## OH-terminated amorphous SiO2 (4.1 OH nm⁻²), reaction Mo(cht)(CO)3 → Mo(cht)(CO)2* + CO (Mo(cht)(CO)3 = tricarbonyl(cycloheptatriene)molybdenum), 1.45 nm² cell
optB88-vdW//r2SCAN+rVV10 results
remark: r2SCAN+rVV10 missed its lab check on barriers; one patch of a glass that a learned potential made; the slab has a lower form
activation barrier (from the adsorbed state): 1.80 eV
transition-state energy (relative to the separated reactants): 0.41 eV

## H-terminated Si(110) (one H per surface Si atom), etch step (*Si)(*SiH)2SiCl + H2O(g) → (*Si)(*SiH)SiCl(OH) + *SiH2 (H2O breaking the Si-Si chain bond), 1.25 nm² cell
RPBE//r2SCAN+rVV10 results
remark: r2SCAN+rVV10 missed its lab check on barriers
activation barrier (from the adsorbed state): 2.69 eV
transition-state energy (relative to the separated reactants): 2.70 eV
reverse barrier: 1.50 eV

## amorphous Si3N4 with 4.3 NH2 and 4.3 NH per nm², reaction N-H* + Ru(PhEt)(Et-chd) → N-Ru(Et-chd)(PhEt·H)* (Ru(PhEt)(Et-chd) = (1-ethyl-1,4-cyclohexadiene)(ethylbenzene)ruthenium) at a full inhibitor layer of acetylacetone (enol) (bound by Hacac + NH2* → C5H7O2* + NH3; 3.4 per nm²), 1.16 nm² cell
optB88-vdW//r2SCAN+rVV10 results
remark: not checked against measurements; crowded by its periodic images; from a constrained structure, not a true saddle; its edge-sharing tetrahedra may be unusually reactive; one patch of a glass that a learned potential made; the slab has a lower form
activation barrier (from the adsorbed state): 8.24 eV

## OH-terminated amorphous HfO2 (6.7 OH nm⁻²), reaction HfCp2Cl2 → Hf(C5H5)2Cl* + Cl* (HfCp2Cl2 = dichlorobis(cyclopentadienyl)hafnium), 1.19 nm² cell
rev-vdW-DF2//r2SCAN+rVV10 results
remark: r2SCAN+rVV10 missed its lab check on barriers; a lower path may exist; one patch of a glass that a learned potential made
activation barrier (from the adsorbed state): 0.67 eV
transition-state energy (relative to the separated reactants): -0.49 eV

## Cl-covered Si(001)-2×1, reaction GeH2(g) + Cl* → GeH2Cl* (insertion in a surface bond) at a surface Ge atom next to Ge, 2.36 nm² cell
ωB97M-V//r2SCAN+rVV10 results
remark: not checked against measurements; a barrierless path may exist
activation barrier (from the adsorbed state): 0.11 eV
transition-state energy (relative to the separated reactants): -0.36 eV
reverse barrier: 1.78 eV
overall barrier (largest rise from any state to a later one): 0.11 eV